Calculated properties

Ru growth on Ru(0001) by thermal ALD, half-cycle A: RuF5, half-cycle B: B2H6 (doses: 10 Pa for 2 s then 100 Pa for 10 s, with 5 s purges) was studied in a mean-field microkinetic model on RPBE//rev-vdW-DF2 (worse than guessing on published processes) (remark: this model missed its lab check; no growth of Ru; that may be false, as this functional puts deposition too far uphill), where its net per-cycle Ru growth at 100 °C equals 0.00 atoms/nm² and its net per-cycle Ru growth at 200 °C equals 0.00 atoms/nm².
Within a mean-field microkinetic model on RPBE//rev-vdW-DF2 (worse than guessing on published processes), thermal ALD of RuSi on Ru/Si-terminated CsCl-type RuSi(110) from Ru(Me-amd)2(CO)2, then SiHCl3, then H2 (doses: 10 Pa for 2 s then 100 Pa for 10 s then 100 Pa for 10 s, with 5 s purges, Me-amd: N,N'-dimethylacetamidinate) (remark: this model missed its lab check; growth from the precursor alone may be false; the model has no sink for the precursor's carbon, so any that stays limits growth; some by-products' volatility is assumed; saturation is unsure, as dense layers rebuild the surface; no growth of RuSi; that may be false, as this functional puts deposition too far uphill) is found to have a net per-cycle Ru growth at 100 °C of 0.00 atoms/nm², a net per-cycle Si growth at 100 °C of 0.00 atoms/nm², a net per-cycle Ru growth at 200 °C of 0.00 atoms/nm², a net per-cycle Si growth at 200 °C of 0.00 atoms/nm², a net per-cycle Ru growth at 300 °C of 0.00 atoms/nm² and a net per-cycle Si growth at 300 °C of 0.00 atoms/nm².